{"formula": "Ru(0001)-(2×2)-O (hcp hollow, 1/4 ML)", "case": "band of the rock of CH3 bonded to Si (mixed with the antisymmetric Si-C stretch of CH3 bonded to Si; the 3rd highest in wavenumber of 3 such; 3 modes per cell) at the reacting site after the step SiMe3(NMe2) → SiMe3* + NMe2*, A_cell = 1.0 nm²", "xc": "rev-vdW-DF2", "remark": "not checked against measurements; the product may have lower forms", "infrared intensity (per cell, field normal to the surface) [km/mol]": 0.1}
{"formula": "α-cristobalite SiO2(101) with 4.9 single silanols per nm²", "case": "band of the bend of OH bonded to Hf (mixed with the Hf-O stretch of OH bonded to Hf; torsion of OH bonded to Si; the lower in wavenumber of 2 such; one mode per cell) at the reacting site before the step O-HfCl(OH)2* + H2O → O-Hf(OH)3* + HCl (earlier: HfCl4 binds at O-H and loses Cl as HCl, then H2O replaces the grafted group's Cl with OH, releasing HCl (twice)), 1.6 nm² cell", "xc": "r2SCAN+rVV10", "remark": "not checked against measurements", "infrared intensity (per cell, field normal to the surface) [km/mol]": 0.3}
{"formula": "amorphous InGaZnO4 with a surface OH density of 6.9 nm⁻²", "case": "band of the symmetric C-H stretch of CH3 bonded to Si (the lower in wavenumber of 2 such; one mode per cell) at the reacting site after the step O-H* + O-SiMe2(NMe2)* → (O)2SiMe2* + HNMe2 (earlier: SiMe2(NMe2)2 binds at O-H and loses NMe2 as HNMe2), A_cell = 1.2 nm²", "xc": "rev-vdW-DF2", "remark": "not checked against measurements; one small patch, and a learned potential made the glass; the product may have lower forms", "infrared intensity (per cell, field normal to the surface) [km/mol]": 1.2}
{"formula": "H-saturated Si(100)-2×1 (two H per dimer, one on each Si)", "case": "band of the C-C stretch of CH3 bonded to C (mixed with the C-C stretch of CH bonded to two C; the higher in wavenumber of 2 such; 2 modes per cell) at the reacting site after the step Si-H* + Ir(acac)3 → Si-Ir(acac)2* + Hacac, A_cell = 1.2 nm²", "xc": "r2SCAN+rVV10", "remark": "not checked against measurements; the product may have lower forms", "infrared intensity (per cell, field normal to the surface) [km/mol]": 4.2}